Calculated properties

At the r2SCAN+U level, In3NpBr6 (P2_1/c, no. 14) shows an average net Bader charge per In atom of 0.76 e, an average net Bader charge per Np atom of 1.98 e and an average net Bader charge per Br atom of -0.71 e.
According to r2SCAN meta-GGA, Ta3CrAl2C2 (P3m1, no. 156) has an average net Bader charge per Ta atom of 1.01 e, an average net Bader charge per Cr atom of 0.88 e, an average net Bader charge per Al atom of -0.09 e and an average net Bader charge per C atom of -1.87 e.